According to LAK on r2SCAN geometries, AlP (F-43m) with Ge on 1.56% of the P sites (3.8×10²⁰ cm⁻³) (periodic array of neutral dopants, at the undoped r2SCAN lattice, site symmetry 3m, no spin-orbit coupling) (remark: not checked against measurements; another form is close in energy, and other methods may prefer it; the valence band edge is ill-defined) has a computed mean energy of the lowest minority-spin Ge p level in the gap (above the valence band edge) of 0.15 eV, a computed bottom of the lowest minority-spin Ge p level in the gap (above the valence band edge) of 0.04 eV, a computed top of the lowest minority-spin Ge p level in the gap (above the valence band edge) of 0.30 eV, a filling of the lowest minority-spin Ge p level in the gap of 100 % and a share on Ge of the lowest minority-spin Ge p level in the gap of 29 %.